Simulation summary

A Ga atom (bonded to 4 O; 3.49 Å from the defect) at an O vacancy holding one H (charge -1; as H on metal; the missing O was bonded to 2 Ga and 2 Zn; nearest metals Ga at 1.8 Å, Zn at 2.1 Å, Zn at 2.1 Å, Ga at 2.4 Å and Ga at 3.3 Å) in amorphous oxide of Ga and Zn in the atomic ratio 2:1 was studied in DFT-r2SCAN (remark: not checked against measurements; a learned potential made the glass; metals trap two of the electrons; includes a lasting rearrangement of the glass; without the cell's charged background, about 0.2 eV higher per unit of positive charge; with the core hole its sign may differ), where its Ga 1s binding energy shift in the initial-state approximation, relative to the Ga mean in the pristine film equals -0.11 eV and its initial-state chemical shift of the Ga 1s XPS binding energy from the same atom's defect-free value equals -0.15 eV.